CdZnO2 in #26, ε_biax = +0.75% in the (010) plane | PBE+D3(BJ) | min. optical phonon freq. at Γ (imag. as negative): 60.61 cm-1
TiAl3-type TaGa3 | PET-MAD-S 1.6 (machine-learned potential) | min. optical phonon freq. at Γ (imag. as negative): 100.1 cm-1
PbZn2Ge2 in #139 | SevenNet-0 (machine-learned potential) | min. optical phonon freq. at Γ (imag. as negative): -45.95 cm-1
B2NAs in P3m1, on the lattice of B2NP | PET-OMat-S (machine-learned potential) | min. optical phonon freq. at Γ (imag. as negative): 143.2 cm-1
Li2GeO3 in Cmc21, -0.5% biaxial strain in the (010) plane | PET-OMat-S+D3(BJ) (machine-learned potential) | min. optical phonon freq. at Γ (imag. as negative): 146.6 cm-1
InGaNAs in #156 | PET-OMat-S (machine-learned potential) | min. optical phonon freq. at Γ (imag. as negative): 33.77 cm-1
Ta2TiIrO8 in #44 | PET-OMat-S (machine-learned potential) | min. optical phonon freq. at Γ (imag. as negative): 100.5 cm-1
platinum disulphide in #164, +3% [1-100] uniaxial strain | GFN1-xTB (tight binding) | min. optical phonon freq. at Γ (imag. as negative): 188.3 cm-1